According to HSE, a F_Se center in Hf2Y2O5Se2 (space group I4/mmm, no. 139) has a (0/+1) defect level above the top of the valence band of 3.06 eV and a donor ionization energy (0/+1) of 0.04 eV.
According to HSE, a Te_i center in BaGeTeO6 (space group P312, no. 149) has a (+3/+4) defect level above the top of the valence band of 1.58 eV, a (+3/+4) defect level below the bottom of the conduction band of 3.45 eV, a (+2/+3) defect level above the top of the valence band of 1.97 eV, a (+2/+3) defect level below the bottom of the conduction band of 3.05 eV, a (+1/+2) defect level above the top of the valence band of 2.45 eV and a (+1/+2) defect level below the bottom of the conduction band of 2.58 eV.
At the r²SCAN+rVV10 level, the (0001) surface plane of GeAs2Te4 (space group R-3m, no. 166) (top layer Te, then As) shows a surface energy per unit area of 0.17 J/m^2.
According to RPA+ on r²SCAN's orbitals, interstitial Na diffusion in tetragonal SnO (q=+1) (remark: this method missed its lab check) has a migration barrier in the (0 0 1) plane of 0.55 eV.
According to HSE, the (10-14) surface plane of NdNaSe2 (space group R-3m, no. 166) (top layer NdNaSe2, then NdNaSe2, from the bulk band edges) (remark: 4f levels left out) has an electron affinity (EA) of 2.98 eV.
According to r²SCAN, the (001) surface plane of Zn2Pd2Sc (space group C2/m, no. 12) (top layer Zn, then Pd) has a perpendicular relaxation of the outermost zinc atoms away from the slab's central plane of -0.02 Å.
According to r²SCAN with HSE06 band edges, a Cl_S center in 6H-ZnS (site 2a at 0 0 0.13, in the growth that favours it most) (remark: further charges may be stable) has an E_form at the VBM (q = +1) of -1.44 eV and an E_form at the VBM (q = -1) of 5.14 eV.
According to r²SCAN, the (0001) surface plane of GaCuU (space group P63/mmc, no. 194) (top layer half a plane of U, then CuGa) has a sphere-integrated magnetisation of the outermost uranium atoms of 2.80 Bohr magnetons.
At the r²SCAN level, the (100) surface of LaInO (space group P4/nmm) (ending in half a plane of LaInO over LaInO) shows a perpendicular relaxation of the outermost lanthanum atoms away from the slab's central plane of -0.20 Å, a perpendicular relaxation of the outermost indium atoms away from the slab's central plane of -0.81 Å and a perpendicular relaxation of the outermost oxygen atoms away from the slab's central plane of -0.03 Å.
According to r²SCAN, the (001) surface plane of LaCsP4O12 (space group P21, no. 4) (top layer O (out of PO), then P (out of PO) and O) has a calculated surface electronic gap of 5.45 eV.
According to r²SCAN+U, the (10-12) surface of Ca2VO3 (space group P-3m1) (ending in Ca2VO3 over Ca2VO3) has a surface energy per unit area of 0.92 J/m^2.
At the r²SCAN+rVV10 level, the (011) surface plane of C2H7N4NaO2 (space group Pnma, no. 62) (top layer H, then H3N) shows a directionally averaged tensile surface stress of 0.0 N/m.
At the r²SCAN level, the (100) surface plane of Co7Sc4Ge6 (space group Im-3m, no. 229) (top layer Ge, then Co5Ge4) shows a workfunction of 4.84 eV.
At the r²SCAN level, the (110) surface plane of L12 Pt3Ti (space group Pm-3m, no. 221) (top layer half a plane of Pt, then TiPt) shows a perpendicular relaxation of the outermost platinum atoms away from the slab's central plane of -0.12 Å.
At the HSE level, the (0001) surface plane of Al2S3 (space group R-3c, no. 167) (top layer Al, then 3 S, from the bulk band edges) shows an ionization potential (IP) of 7.72 eV.
At the r²SCAN with HSE06 band edges level, a H_i center in ScBiO3 (space group R3c, no. 161) (in the growth that favours it most) shows a defect formation energy at mid-gap of 0.72 eV.